We ran r²SCAN on an O atom (bonded to 2 In, 1 Ga and 1 Zn; 3.92 Å from the defect) at interstitial H (charge +1; as a hydroxyl; nearest metals Ga at 2.5 Å, Ga at 2.5 Å, Zn at 2.6 Å, In at 2.9 Å and In at 3.2 Å) in amorphous InGaZnO4 of low density (4.75 g/cm³) (remark: not checked against measurements; a learned potential made the glass; the structure isn't a minimum in HSE06; without the cell's charged background, about 0.2 eV higher per unit of positive charge; with the core hole its sign may differ) and found that its initial-state O 1s core-level binding energy shift relative to the O average in the defect-free film is 0.29 eV and its O 1s binding energy shift in the initial-state approximation, relative to the same atom without the defect is 0.05 eV.